SiH₂I₂(a) → SiHI₂(a) + H(a) on Si-terminated t-MoSi₂(112) predosed to a coverage of 6.5 Br atoms/nm² (supercell area of 1.24 nm²) was studied in harmonic transition-state theory on optB88-vdW//rev-vdW-DF2 (remark: the same calculation in rev-vdW-DF2 missed its lab check on clean surfaces' barriers; the layer has a lower arrangement that the search missed; the surface itself rearranges; the layer rearranges into a higher form than its reference, and a lower one may exist), where its common logarithm of the reaction probability per surface collision from the gas phase at 300 °C, layer blocking not included equals -12.7.
A complex of La on the Al site and Zr on the Al site in alpha-aluminium oxide (charge 0, spin 1/2, about C3 symmetry, nucleus: O with 3 Al at 1.83 to 1.98 Å and 1 Zr at 2.08 Å, 2.08 Å from the atom with the most spin, mean of 3 alike) was studied in r2SCAN on HSE06 geometries (remark: in a test radical the isotropic part was over 25% off the all-electron value), where its ¹⁷O A_iso equals -1.94 MHz and its anisotropic ¹⁷O hyperfine coupling constant b (A∥ = a + 2b) equals -2.64 MHz.